Within PBE+U, LiMnO2 (lithium manganese dioxide) in P2/c, no. 13 is found to have a magnetic moment per atom of 0.0 μ_B/atom.
Cr3Te in Fm-3m, no. 225 was studied in PW91 (remark: doubtful), where its magnetic moment per atom equals 0.0 μ_B/atom.
NbMnP2 in P-3m1, no. 164 (under 3 GPa) was studied in WC, where its magnetic moment per atom equals 0.5 μ_B/atom.
Within r2SCAN, Mn4Na3KF12 in Pm, no. 6 is found to have a magnetic moment per atom of 0.0 μ_B/atom.
Within PBEsol, CrVLa2O6 in P4/mmm, no. 123 is found to have a magnetic moment per atom of 0.5 μ_B/atom.
NiFe3B4 in Pm, no. 6 ((010) plane strained biaxially by +1.6%) was studied in PBE, where its magnetic moment per atom equals 0.3 μ_B/atom.
Within PBEsol, Ni3Co3Fe2 in P4mm, no. 99 is found to have a magnetic moment per atom of 1.5 μ_B/atom.
Within r2SCAN, SnZnCu2O4 in P-3m1, no. 164 is found to have a magnetic moment per atom of 0.1 μ_B/atom.